Simulation summary

| Compound | Symmetry | System | Functional | Remark | Result |
|---|---|---|---|---|---|
| PtAg | P4/nmm | (110)-oriented surface, 7.9 Å film | mBEEF | doubtful: it includes the strain energy of another functional's geometry | γ_surf 1.29 J m-2 |
| Cu2HgSiS4 | Pmn21 | Si-site Mn, 1 in 4 | DFT-r2SCAN | - | substitution energy E_sub 0.35 eV |
| A15 Nb3In | - | Nb-site Ta, 1 in 24 | BEEF-vdW | doubtful: the cells may differ in a second way, such as a distortion that only some of them made, so their differences needn't come from the stated change | density of electronic states g(E) within roughly 0.4 eV on either side of the Fermi level 1.269 states/eV per atom |
| Re2SSe2Te | P-1 | sheet, 2 layers | rev-vdW-DF2 | - | harmonic average of the effective mass of holes over crystal directions 0.910 mₑ |